Computed values

When a Ga atom (bonded to 4 O; 2.60 Å from the defect) at an O vacancy holding two H (charge 0; as two H on metals; the missing O was bonded to 2 Ga and 1 Zn; nearest metals Zn at 1.7 Å, Ga at 1.9 Å, Ga at 2.1 Å, Ga at 3.1 Å and Zn at 3.3 Å) in amorphous oxide with a metal composition of In:Ga:Zn = 1:2:1 is calculated with r²SCAN (remark: such values missed their lab check; a learned potential made the glass), the ⁷¹Ga quadrupolar coupling constant C_Q is -18.7 MHz and the quadrupolar asymmetry is 0.73.